DFT results

| compound | symmetry | system | method | remark | ionization energy [eV] |
|---|---|---|---|---|---|
| Al4P2AsSb(11-20) | R3m | 10.1 Å film | GGA-PBE | - | 4.98 |
| Sr2FeH6(111) | Fm-3m | 8.6 Å film | HSE | doubtful | 3.75 |
| PbSiGe2 | P3m1 | (11-20) surface, 8.3 Å film | GGA-PBE | - | 4.50 |
| antifluorite Rb2S(111) | Fm-3m | 18.1 Å film | r²SCAN | - | 3.00 |
| CdBr2 | - | nanosheet | GGA-PBE | - | 7.29 |
| BiInSe2Te | R3m | nanosheet, 3 layers | GGA-PBEsol | doubtful | 5.36 |
| β-Ga2O3(100) | - | 12.1 Å film | WC | - | 7.25 |
| BN | P-6m2 | nanosheet, 1 layer | DFT-LDA | - | 6.07 |